DFT results

V_O + 2 H near the a-Al2O3/a-InGa3Zn2O8 interface, d_int = 5.2 Å (in a-Al2O3, from interface #1) by HISS (remark: one site in one model; one charge is only metastable; the same calculation in HSE06 missed its lab check) -> +2/+1 trap level above the valence band edge of amorphous InGa3Zn2O8 6.50 eV, +2/0 trap level above the valence band edge of amorphous InGa3Zn2O8 4.57 eV